Simulation summary

- Cs2BeSiO4 in F-43m: r2SCAN+rVV10 atomic volume 14.3 Å3/atom
- Na2Cu3MgO6 in P-1: DFT (r2SCAN) atomic volume 10.7 Å3/atom